Simulation summary

ordered GaTe0.75Se0.25 (space group P-6m2, no. 187); PBE+D3 (remark: doubtful: it includes the strain energy of another functional's geometry); energy of formation -0.40 eV/atom
Sn2S2SeTe (space group P3m1); PET-OMat-S (machine-learned potential) (remark: doubtful: it includes the strain energy of another functional's geometry); energy of formation -0.24 eV/atom
HfSiC2 (space group P3m1), P3m1 order with 38% unlike pairs; GGA-PBEsol (remark: doubtful: it includes the strain energy of another functional's geometry); energy relative to the P3m1 order with 25% unlike pairs 24.12 meV/atom
AgLiCSe3 (space group Cc, no. 9); GGA-PBEsol; density 4.894 g/cm³; mean distance to the nearest neighbour 2.098 Å; lattice constant a 10.82 Å; lattice constant b 6.330 Å; lattice constant c 7.866 Å; β of the conventional cell 113.6 °
ordered GeS1.75Se0.25 (space group R3m, no. 160); GGA-PBE; volume 20.6 Å³/atom
ZnGa2S4 (space group I-42m); PBE+D3(BJ); volume 20.3 Å³/atom
WMoTe4 (space group P-6m2); rev-vdW-DF2; lattice constant a 3.535 Å; lattice constant c 14.09 Å; density 8.608 g/cm³; mean distance to the nearest neighbour 2.734 Å
ordered In0.5Ga0.5N (space group R-3m, no. 166), under 4 GPa; optB88-vdW (remark: without LO-TO splitting); top optical phonon 549 cm-1
Ba2PbHf3O9 (space group P4/mmm); GGA-PBE; density 8.769 g/cm³; mean distance to the nearest neighbour 2.260 Å; lattice constant a 4.186 Å; lattice constant c 12.55 Å; mean distance from the Pb site to its 12 nearest neighbours 2.949 Å
ordered K0.5Na0.5Cl (space group P-3m1, no. 164), +1.5% biaxial strain parallel to (0001), zero out-of-plane strain; TASK; hole mass (harmonic mean over directions) 2.107 m_e
Ge2STe (space group Cm), -3% biaxial strain in the (100) plane, other dimensions held; GW (G0W0@PBE) (remark: doubtful: the gap is so narrow that the bands may be crossed or inverted); theoretical band gap 0.14 eV
MgZnO2 (space group Cm); GGA-PBEsol; volume 11.8 Å³/atom